Simulation summary

## clean m-HfO₂(1̄11), C atom (in C4H10Ga; bonded to 3 H and C; 2.3 Å above the adsorbate-free surface's top heavy atom) of the adsorbed product of the step GaEt3 → GaEt2* + Et*, surface coverage 0.76 nm⁻²
r2SCAN on r2SCAN+rVV10 geometries results
remark: the product may have lower forms
Bader charge of C (ground state): -0.02 e
Bader charge of C (with the core hole, counting its charge): -1.05 e
adsorbate's gain of Bader electrons with the core hole (which overstates the charge transfer): 0.14

## one H₂O molecule on unsupported graphene with a divacancy whose 4 dangling-bond sites are occupied by N in place of C
rev-vdW-DF2 on r2SCAN+rVV10 geometries results
remark: r2SCAN+rVV10 missed its lab check on the few such cases measured; one such state, which may not be the lowest
energy relative to the free gas (dissociated and chemisorbed): -0.28 eV

## H₂O adsorbed on the Mo(110) surface precovered with 4.5 × 10^14 N(CH₃)₂/cm², periodic surface cell of 1.12 square nanometres
RPBE//rev-vdW-DF2 results
remark: the same calculation in rev-vdW-DF2 missed its lab check on clean surfaces; it binds differently on the clean surface
change in adsorption energy from the clean surface (positive if weaker): 0.48 eV

## clean (111) facet of bixbyite-structured In₂O₃, surface In atom (bonded to 5 O, and to Cl of the adsorbate; 1.3 Å below the adsorbate-free surface's top heavy atom) beside reacted TaCl5 (split into Cl4Ta (on In and O) and Cl (on In)), surface coverage 0.56 nm⁻²
r2SCAN ΔSCF on r2SCAN+rVV10 geometries results
remark: its lab check passed, but had no case like this; its calibration, in a metal, may not carry over; other products may be lower
core-level In 3d5/2 binding energy (from the vacuum level of the adsorbate-free surface, calibrated to one measured line): 449.90 eV

## the reaction Al(iPr-amd)(CH3)2* → Al(iPr-amd)(CH3)* + CH3* on Al/Cu-terminated θ-CuAl2(101), iPr-amd: N,N'-diisopropylacetamidinate
optB88-vdW//rev-vdW-DF2 results
remark: the same calculation in rev-vdW-DF2 missed its lab check; an earlier saddle may be higher; no saddle was found on the path
energy of the proposed path's top above the adsorbed reactant: 0.34 eV
energy of the proposed path's top relative to the gas-phase reactant: -0.81 eV

## gaseous RhF(CO)2, name: dicarbonylfluororhodium
binary-encounter-Bethe (BEB) theory on G0W0 levels//ωB97X-D3(BJ) results
remark: not checked against measurements
electron-impact ionization rate coefficient (Maxwellian electrons, kT = 2 eV): 2.6e-16 m³/s
electron-impact ionization rate coefficient (Maxwellian electrons, kT = 3 eV): 2.1e-15 m³/s
electron-impact ionization rate coefficient (Maxwellian electrons, kT = 5 eV): 1.4e-14 m³/s
electron-impact ionization rate coefficient (Maxwellian electrons, kT = 10 eV): 7.6e-14 m³/s

## dissociation of adsorbed Si₂H₆ into adsorbed SiH₃SiH₂ and H on CO-precovered Co/Si-terminated CoSi(100) (3.4 CO/nm²), periodic surface cell of 1.17 square nanometres
harmonic transition-state theory on optB88-vdW//rev-vdW-DF2 results
remark: the same calculation in rev-vdW-DF2 missed its lab check on clean surfaces' barriers; it may split as it lands; no saddle was found on the path
log10 of the forward rate constant in s⁻¹ (200 °C): 12.7
log10 of the forward rate constant in s⁻¹ (300 °C): 12.8
log10 of the forward rate constant in s⁻¹ (400 °C): 12.8

## SiH₂I₂ adsorption on OH- and H-covered Ge(100)-2×1, one OH and one H per dimer, all OH on the same side of the row, molecular adsorption, coverage 0.78 nm⁻²
r2SCAN+rVV10 results
remark: at best metastable, as a reacted form is lower in r2SCAN+rVV10
net Bader charge on the adsorbate: 0.06 e
vacuum level shift on adsorption: 0.73 eV

## beta-Ga2O3 (space group C2/m), Br on O's site, on the O site with 3 Ga neighbours at a mean 1.91 Å, net spin 1 μB at charge +2 and 0 μB at charge +1
HSE06 results
remark: one charge is never the lowest (negative U); such energies were too low in their lab check
vertical emission energy if radiative (electron capture at charge +2): 2.59 eV

## adsorbed ZrCl₄ on clean RuO₂(110), molecular adsorption, coverage 0.85 nm⁻²
r2SCAN+rVV10 results
remark: partly dissociated, with a bond stretched by over 18%; the slab's magnetism is unchecked; the slab's magnetism is probably much exaggerated
deformation energy of the surface: 0.92 eV
deformation energy of the adsorbate: 3.70 eV
interaction energy of the deformed adsorbate and surface: -8.02 eV
nonlocal dispersion term of the adsorption energy: -0.71 eV
zero-point energy change on adsorption: 0.03 eV
highest harmonic wavenumber of the adsorbate: 386 cm-1

## anatase-structured TiO₂–GeO₂ ordered as a (100) superlattice, alternating 2 and 2 cation planes, zero stress
HSE06 on r2SCAN+rVV10 geometries results
remark: not checked against measurements
energy relative to 0.5 anatase TiO2 + 0.5 rutile GeO2: 143.7 meV per formula unit

## hafnon (HfSiO₄), Cu-for-Si substitution
r2SCAN results
Bader charge of the Cu atom (defect charge +1): 1.48 e
Bader charge of the Cu atom (defect charge -1): 1.41 e
Bader charge of the Cu atom (defect charge -2): 1.20 e
Bader charge of the Cu atom (defect charge -3): 0.79 e

## c-BN, C-for-N substitution, net spin moment: 1 μB for charge 0, 0 μB for charge -1
DD-r2SCAN results
remark: from an extrapolated curve; such barriers missed their lab check, and real ones can be far lower
classical capture barrier from the configuration-coordinate curves (hole capture at charge -1): 0.18 eV
Marcus capture barrier (hole capture at charge -1): 0.07 eV

## A-La₂O₃, Sc-for-La substitution, net spin moment: 0 μB for charge 0, 1 μB for charge -1
HSE06 results
mass-weighted displacement ΔQ between the charge states (0/-1): 2.81 amu^½ Å
largest displacement of an atom between the charge states (0/-1): 0.12 Å

## rocksalt MgO, N-for-O substitution neighboring a N-for-O substitution, charge -1, spin 1/2, about D2h symmetry, nucleus: N with 6 Mg at 2.09 to 2.12 Å, part of the defect and with the most spin, mean of 2 alike
PBEsol on HSE06 geometries results
isotropic ¹⁴N hyperfine coupling a: 12.3 MHz
axial ¹⁴N hyperfine coupling b (A∥ = a + 2b): 19.4 MHz
quadrupole coupling eQVzz/h of ¹⁴N: 3.49 MHz
net spin on the atom (in its Voronoi cell): 0.416 electrons

## gaseous ZnMe(OtBu), name: (tert-butoxo)(methyl)zinc
G0W0@ωB97X-D3(BJ)//ωB97X-D3(BJ) results
binding energy of occupied level 1 (counted from the highest, with levels of like energy grouped): 9.4 eV

## (11̄00) GaN capped with SiO₂, Si atom (bonded to 4 O at 1.58 to 1.67 Å; 2.8 Å from the defect's centre; 1.8 Å into the amorphous SiO2 from the interface) at an N vacancy with added 2 H (charge +3; 0.3 Å into the amorphous SiO2 from the interface) in a stack
r2SCAN ΔSCF on HSE06 geometries results
remark: atoms' shifts narrowly missed their lab check; one small model of the interface; atoms move off their sites; the passivant doesn't stay bonded at the defect; a lower structure may be missing; the frozen core made Si's shifts 12% too large in test molecules
core-level Si 2p binding-energy shift (relative to the same atom without the defect): 1.69 eV

## a-In–Ga–Zn–O with cation ratio In:Ga:Zn = 10:1:1, Ga atom (bonded to 4 O at 1.82 to 1.91 Å), melt-quench model no. 5, without defects
LAK on r2SCAN geometries results
remark: such values missed their lab check; a learned potential made the glass
quadrupole coupling C_Q of ⁷¹Ga: 18.7 MHz

## a-In–Ga–Zn–O with cation ratio In:Ga:Zn = 3:2:1, O atom (bonded to 2 In and 1 Ga; to 2 In and 2 Ga without the defect; 2.69 Å from the defect) at an O vacancy holding one H (charge -1; as H on metal; the missing O was bonded to 1 In, 1 Ga and 1 Zn; nearest metals Zn at 1.9 Å, Ga at 1.9 Å, In at 2.2 Å, Ga at 3.2 Å and In at 3.7 Å)
r2SCAN results
remark: such values missed their lab check; a learned potential made the glass; metals trap two of the electrons, and in HSE06 such forms are almost never as stable as charge +1
quadrupole coupling C_Q of ¹⁷O: -3.70 MHz
field-gradient asymmetry η: 0.65

## ferroelectric orthorhombic (Pca2_1) Hf₀.₅Zr₀.₅O₂(001) sandwiched between RuAl(110) electrodes under short-circuit conditions, 8 cation monolayers, ordered alloy, CsCl-type RuAl adapted to the film's in-plane lattice, sharp single-domain model, polarization taken relative to cubic fluorite, top interface with 1/2 additional F per outermost cation, polarization pointing from the bottom interface toward the top
LDA on r2SCAN+rVV10 geometries results
remark: the same calculation in HSE06 missed its lab check
electron barrier (interface that the polarization points away from): 1.37 eV
electron barrier (interface that the polarization points toward): 1.83 eV
hole barrier (interface that the polarization points away from): 2.62 eV
hole barrier (interface that the polarization points toward): 2.15 eV

## regular Ge-Ge bond with added H near the GeO₂/Ge(001) interface (model 2), Ge side of interface 1, d = 0.0 Å
HSE06 results
remark: one site in one model; shallow levels aren't counted; the passivant doesn't stay bonded at the defect
stable charge across the gap of Ge: 1 e

## gallium nitride (GaN) (space group P6₃mc), recoil event initiated on the gallium sublattice, wurtzite, coordinated by 4 N, 192-atom supercell at 0 K, recoil direction about 3° from [101̄0] and 59° from the direction to a bonded neighbor, impact parameter 0.6 Å with the N atom 3.7 Å ahead
r2SCAN molecular dynamics results
remark: not checked against measurements
threshold displacement energy (for any lasting damage): 49.1 eV
threshold displacement energy (for a Frenkel pair, not necessarily of the struck atom): 49.1 eV

## N_O-H complex near the a-SiO₂/a-InGaZnO₄ interface, a-InGaZnO₄ side of interface 2, d = 6.3 Å
HSE06 results
remark: one site in one model; the passivant doesn't stay bonded at the defect; this method missed its lab check
isotropic N-14 hyperfine coupling of the atom with the most spin (charge state +5): 46.7 MHz

## bare Al(111), band of the antisymmetric Ru-C stretch of CH bonded to two C and Ru (mixed with the skeletal bend at CH bonded to two C and Ru; 2 modes per cell) at the reacting site after the step RuCp2 → Ru(C5H5)* + C5H5*, 1.1 nm² cell
rev-vdW-DF2 results
remark: such values missed their lab check in r2SCAN+rVV10; the product may have lower forms
harmonic wavenumber (intensity-weighted mean): 325 cm-1

## interstitial H near SiO₂ on the (0001)/(000-1) faces of 4H-SiC, model 3, 5.0 Å from interface 1 on the amorphous SiO₂ side, Si face (0001) of 4H-SiC, q = +1: 1 O bonds, q = -1: 1 Si bonds
HISS results
remark: one site in one model; shallow levels aren't counted
stable charge with the Fermi level at the VBM of 4H-SiC: 1 e
stable charge with the Fermi level at the CBM of 4H-SiC: -1 e

## indium gallium arsenide (InGaAs₂), recoil event initiated on the arsenic sublattice, CuAu-ordered zinc blende, PKA bonded to 2 Ga and 2 In, 144-atom supercell, 0 K, recoil along [1 -0.47 -0.69], 56° from the nearest bond direction, impact parameter 1.2 Å to the In atom 4.8 Å ahead, single trajectory at E_PKA = 13.1 eV
r2SCAN molecular dynamics results
kinetic energy of the struck atom (at 6.9 fs): 12.49 eV
kinetic energy of the struck atom (at 8.88 fs): 12.17 eV
kinetic energy of the struck atom (at 12.93 fs): 11.45 eV
kinetic energy of the struck atom (at 19.25 fs): 10.44 eV
kinetic energy of the struck atom (at 28.09 fs): 9.53 eV
kinetic energy of the struck atom (at 39.73 fs): 8.19 eV

## a-Ga-Zn-O (cation ratio Ga:Zn = 1:5), O atom (bonded to 2 Ga and 1 Zn; to 2 Ga and 2 Zn without the defect; 2.68 Å from the defect) at an O vacancy holding one H (charge +1; as H on metal; the missing O was bonded to 1 Ga and 2 Zn; nearest metals Zn at 1.7 Å, Zn at 1.8 Å, Ga at 2.9 Å, Zn at 3.0 Å and Zn at 3.5 Å)
r2SCAN results
remark: not checked against measurements; a learned potential made the glass; without the cell's charged background, about 0.2 eV higher per unit of positive charge; with the core hole its sign may differ
initial-state O 1s binding-energy shift (relative to its element's mean in the defect-free film): 0.27 eV
initial-state O 1s binding-energy shift (relative to the same atom without the defect): 0.23 eV

## Q³ α-cristobalite SiO₂(101) surface (4.9 SiOH nm⁻²), band of the skeletal bend at N bonded to two C and Hf (mixed with the skeletal bend at Hf bonded to three N and two O; the 2nd highest in wavenumber of 3 such; 2 modes per cell) at the reacting site after the step O-H* + Hf(NEt2)4 → O-Hf(NEt2)3* + HNEt2, slab model with a cell area of 1.6 nm²
r2SCAN+rVV10 results
remark: such values missed their lab check in r2SCAN+rVV10; the product may have lower forms; less sure, as it couples to atoms that were held
harmonic wavenumber (intensity-weighted mean): 482 cm-1
harmonic wavenumber with D in place of H: 433 cm-1

## HfZrO4 (space group Pc), W on Hf's site next to interstitial O, polar orthorhombic phase, Hf and Zr in alternate (001) planes, charge -1, spin 1/2, about C1 symmetry, nucleus: O with 1 W at 1.99 Å, 1 Hf at 2.11 Å and 1 Zr at 2.16 Å, part of the defect, 1.99 Å from the atom with the most spin
PBEsol on HSE06 geometries results
isotropic ¹⁷O hyperfine coupling a: -3.77 MHz
axial ¹⁷O hyperfine coupling b (A∥ = a + 2b): -7.74 MHz
quadrupole coupling eQVzz/h of ¹⁷O: -3.21 MHz
net spin on the atom (in its Voronoi cell): 0.055 electrons

## splitting of surface-bound MoBr₄ into adsorbed MoBr₃ and one bromine adatom on the silicon-terminated (112) face of tetragonal MoSi₂ precovered with 5.6 iodine atoms per square nanometer, periodic surface cell of 1.24 square nanometres
RPBE//rev-vdW-DF2 results
remark: the surface itself rearranges; the layer rearranges into a higher form than its reference, and a lower one may exist; the search may have missed a lower arrangement of the layer
energy of the transition state relative to the gas-phase reactant: 3.73 eV
energy of the transition state less that on the clean surface, both relative to the gas: 5.14 eV

## a-In-Ga-O (cation ratio In:Ga = 1:5), Ga atom (bonded to 5 O; 2.99 Å from the defect) at interstitial H (charge -1; as H on metal; nearest metals Ga at 1.6 Å, In at 2.1 Å, Ga at 3.0 Å, Ga at 3.0 Å and Ga at 3.3 Å)
r2SCAN results
remark: not checked against measurements; a learned potential made the glass; usually not the lowest form at this charge; without the cell's charged background, about 0.2 eV higher per unit of positive charge; with the core hole its sign may differ
initial-state Ga 1s binding-energy shift (relative to its element's mean in the defect-free film): -0.12 eV
initial-state Ga 1s binding-energy shift (relative to the same atom without the defect): -0.07 eV

## a-In-Zn-O (cation ratio In:Zn = 1:5), O atom (neighbours Zn at 1.92 Å (which has 4 O), Zn at 1.95 Å (3 O), Zn at 2.04 Å (4 O), Zn at 2.08 Å (4 O); 3.32 Å from the defect) at an O vacancy (charge 0; the missing O was bonded to 1 In and 3 Zn; nearest metals Zn at 1.7 Å, In at 1.8 Å, Zn at 2.1 Å, Zn at 2.2 Å and Zn at 3.2 Å)
LAK with a full core hole on r2SCAN geometries results
remark: such values missed their lab check; a learned potential made the glass; includes a lasting rearrangement of the glass
shift of the onset of the O K-edge absorption (relative to the same atom without the defect): -0.43 eV
shift of the centroid of the O K-edge absorption (relative to the same atom without the defect): 0.16 eV